Computed values

compound & space group & case & theory & result \\
\hline
Sr$_{8}$SnPbO$_{12}$ & R$\bar{3}$ & [11$\bar{2}$0] axis strained by +2%, remaining dimensions unchanged & r²SCAN & median optical transition energy 8.542 eV; strain energy per atom 2.364 meV/atom; uniaxial stress (tension positive) 2.630 GPa \\
SrBiO3 & P21/c & +3% biaxial strain in the (010) plane & mBJ & median optical transition energy 4.121 eV \\
TiSeS$_{4}$ & P2/m & -2.4% biaxial strain parallel to (100) & r2SCAN+D3(BJ) & median optical transition energy 2.512 eV; strain energy per atom 13.75 meV/atom; mean in-plane normal stress in the tension-positive convention -4.546 GPa \\
CaTiP2O8 & C2/m & +3.6% (100) biaxial strain, out-of-plane dimension fixed & PBEsol & median optical transition energy 7.653 eV; mean in-plane normal stress in the tension-positive convention 6.937 GPa \\
SrBi$_{2}$HfO$_{6}$ & R3 & - & PBEsol & median optical transition energy 5.902 eV \\
K2NaYCl6 & R-3 & +3% biaxial strain in the (0001) plane, other dimensions held & r²SCAN & median optical transition energy 10.11 eV; strain energy per atom 6.752 meV/atom; mean in-plane normal stress in the tension-positive convention 1.333 GPa \\
SrO & P6$_{3}$/mmc & - & SCAN & median optical transition energy 8.984 eV \\
Cs$_{2}$AlGaC$_{4}$O$_{12}$ & P$\bar{1}$ & [100] axis strained by +2%, remaining dimensions unchanged & mBJ & median optical transition energy 15.43 eV \\
Ba$_{2}$SH$_{2}$ & I4/mmm & - & r²SCAN & median optical transition energy 6.398 eV \\
BaZn$_{2}$As$_{2}$ & P$\bar{3}$m1 & - & HSE06+BSE & median optical transition energy 3.045 eV \\
KAlSe$_{2}$ & I4/mcm & +2.4% biaxial strain parallel to (001) & HSE06+BSE & median optical transition energy 5.846 eV \\
MgTe & P4$_{2}$/mnm & under uniaxial strain of +0.5% in the [100] direction & PBEsol & median optical transition energy 4.907 eV; strain energy per atom 0.029 meV/atom; uniaxial stress (tension positive) 0.059 GPa \\